Simulation summary

1. clean Ir(111), surface Ir atom (bonded to 9 Ir, and to F of the adsorbate; level with the adsorbate-free surface's top heavy atom; Ir-Ir 2.65 to 2.77 Å, Ir-adsorbate F 2.20 Å; one of 2 alike) beside the adsorbed product of the step WF6 → WF5* + F*, surface concentration Γ = 0.98 nm⁻²: PBEsol ΔSCF on r2SCAN+rVV10 geometries (remark: its lab check passed, but had no case like this; the product may have lower forms) Ir 4f7/2 core-level binding energy (CLBE, Fermi-level reference, aligned to one measured peak) 60.56 eV, Ir 4f7/2 binding energy shift relative to the substrate peak -0.25 eV